With r2SCAN+rVV10, we obtain for a surface In atom (bonded to 3 P, and to O of the adsorbate; 0.5 Å below the adsorbate-free surface's top heavy atom; one of 2 alike) beside the adsorbed product of the step MoO2Cl2 → MoO2Cl* + Cl* on bare (110) face of InP (adsorbate coverage of 0.68 per nm²) (remark: the product may have lower forms) a shortest bond length In-P of 2.51 Å, a longest bond length In-P of 2.54 Å and a bond length In-O (to the adsorbate) of 2.39 Å.